Calculated properties

Formula  Case  Theory  Remark  Quadrupole coupling C_Q of ⁶⁷Zn [MHz]
amorphous InGaZnO4  Zn atom (bonded to 4 O; 2.07 Å from the defect) at an O vacancy (charge +2; the missing O was bonded to 1 Ga and 3 Zn; nearest metals Zn at 2.1 Å, Zn at 2.1 Å, Ga at 2.1 Å, Zn at 2.3 Å and Ga at 3.1 Å)  LAK on r²SCAN geometries  such values missed their lab check; a learned potential made the glass; the sign means little, as η is near 1  -22.8